AlCuPt2 (I4/mmm, tetragonal) by r²SCAN -> nearest neighbours (Pt–Al) 2.64 Å, nearest neighbours (Pt–Cu) 2.64 Å
MnCr3Ta2 (R-3m, rhombohedral) by r²SCAN -> nearest neighbours (Cr–Cr) 2.41 Å, nearest neighbours (Cr–Mn) 2.47 Å, nearest neighbours (Ta–Mn) 2.83 Å
CsHSeO3 (P-1, triclinic) by r²SCAN -> nearest neighbours (H–O) 1.00 Å, nearest neighbours (Se–O) 1.66 Å, nearest neighbours (Cs–O) 3.07 Å
TiHf3C4 (Cmmm, orthorhombic) by r²SCAN -> nearest neighbours (Ti–C) 2.25 Å, nearest neighbours (Hf–C) 2.28 Å
Np3UTl3S8 (R-3m, rhombohedral) by r2SCAN+rVV10 -> nearest neighbours (U–S) 2.73 Å, nearest neighbours (Np–S) 2.79 Å, nearest neighbours (Tl–S) 3.23 Å
NpLiCsCl6 (P-31c, trigonal) by r2SCAN+rVV10 -> nearest neighbours (Li–Cl) 2.57 Å, nearest neighbours (Np–Cl) 2.61 Å, nearest neighbours (Cs–Cl) 3.43 Å
C6H10CuLi2O11 (P-1) by r2SCAN+rVV10 -> nearest neighbours (H–O) 0.97 Å, nearest neighbours (H–C) 1.09 Å, nearest neighbours (C–O) 1.24 Å, nearest neighbours (Li–O) 1.86 Å, nearest neighbours (Cu–O) 1.92 Å
Co3Si7 (Im-3m, cubic) by r²SCAN -> nearest neighbours (Si–Si) 2.31 Å, nearest neighbours (Co–Si) 2.32 Å
GdUTe4 (Imm2) by r2SCAN+rVV10 -> nearest neighbours (Te–Te) 3.04 Å, nearest neighbours (Gd–Te) 3.06 Å, nearest neighbours (U–Te) 3.08 Å
Ga2MgTeSe3 (P1, triclinic) by r2SCAN+rVV10 -> nearest neighbours (Ga–Se) 2.42 Å, nearest neighbours (Mg–Se) 2.58 Å, nearest neighbours (Ga–Te) 2.60 Å
TcCu2CsI8 (C2/m, monoclinic) by r2SCAN+U+rVV10 -> nearest neighbours (Cu–I) 2.54 Å, nearest neighbours (Tc–I) 2.72 Å, nearest neighbours (Cs–I) 3.86 Å
RuV3Ta2 (R-3m, rhombohedral) by r²SCAN -> nearest neighbours (V–Ru) 2.51 Å, nearest neighbours (Ta–V) 2.93 Å
MnRhZn2 (I4/mmm) by r²SCAN -> nearest neighbours (Mn–Zn) 2.68 Å, nearest neighbours (Rh–Zn) 2.68 Å
Au4PdBa2Ge3 (P-4m2, tetragonal) by r²SCAN -> nearest neighbours (Au–Ge) 2.59 Å, nearest neighbours (Pd–Au) 2.70 Å, nearest neighbours (Ba–Pd) 3.46 Å
AlCuPdZr (P-6m2, hexagonal) by r²SCAN -> nearest neighbours (Cu–Al) 2.53 Å, nearest neighbours (Pd–Al) 2.58 Å, nearest neighbours (Zr–Pd) 2.74 Å, nearest neighbours (Zr–Cu) 2.79 Å
Mo6W3Nb2 (C2/m, monoclinic) by r²SCAN -> nearest neighbours (Mo–Mo) 2.70 Å, nearest neighbours (W–Mo) 2.72 Å, nearest neighbours (Nb–Nb) 2.76 Å, nearest neighbours (W–W) 2.76 Å